{"formula": "GaInO4Zn", "sg": "No. 10", "case": "V_In-Li_Zn complex, cation-ordered model, 6-fold O-coordinated In site, mean neighbour distance 2.19 Å, spin moment 1 μB at charge -1 and 2 μB at charge -2, higher-energy local minimum at charge -1", "xc": "r2SCAN meta-GGA", "remark": "may be a broken-symmetry spin state; one charge is never the lowest (negative U); such values missed their lab check", "effective phonon energy (charge -1, along the -1/-2 configuration coordinate) [meV]": 24, "relaxation energy (charge -2, from the geometry of charge -1) [eV]": 0.32, "Huang Rhys factor (charge -2, from the geometry of charge -1)": 5.7, "effective phonon energy (charge -2, along the -1/-2 configuration coordinate) [meV]": 28, "emission width at 0 K (electron capture at charge -1) [eV]": 0.33}